Simulation summary

## ordered Zr0.5Ti0.5N(11-20) (#166), film thickness 9.3 Å
vdW-DF-cx results
remark: doubtful
DOS near E_F (about ±0.2 eV): 0.385 states/eV per atom

## Ge1 Hf1 O4 (#88), point defect F_O, sublattice concentration 1/16
PBEsol results
lattice parameter a: 4.919 Å
unit-cell edge length c: 10.46 Å
avg. dopant–NN distance: 2.083 Å
ΔV_atom/V_atom: 2.537 %